First-principles data

Ti3NbMn4 [Pmmm], +4.5% shear strain between [010] and [100] by GGA-PBEsol → density of states within about 0.2 eV of the Fermi level 0.919 states/eV per atom, energy relative to the unstrained cell 4.589 meV/atom, shear stress 2.599 GPa
CrLiS₂ [No. 12], at 1.5 GPa by HSEsol → largest spin moment on one atom 2.960 μB; vs experimental value: CrLiS2 (phase not stated) at ambient pressure: ordered moment = 2.26 μB (for Cr, 4.2 K)
SnSrS₃ [No. 221], at 12 GPa by r²SCAN → bulk modulus 117 GPa
CO₂ [No. 60], at 4.5 GPa by r2SCAN+D3(BJ)-ATM (remark: doubtful) → hole mass (harmonic mean over directions) 2.183 m_e
GeBiTe₃ [No. 162] by r2SCANh → calculated band gap 0.86 eV
WCo2Pt [P4/mmm] by AM05 → volume 12.5 Å³/atom
BaCu2Bi4 [Cmmm] by r2SCAN+D3(BJ) → density of states within about 0.2 eV of the Fermi level 0.449 states/eV per atom
Sn₄LiKCl₁₀ [No. 97] by rev-vdW-DF2 → hole mass (harmonic mean over directions) 1.258 m_e